Computed values

FeCo₂ (space group P6̄m2) | r²SCAN | density of states within about 0.2 eV of the Fermi energy: 0.989 states/eV per atom | degree of spin polarisation around EF: -74.47 % | maximum site-projected spin moment: 2.679 μB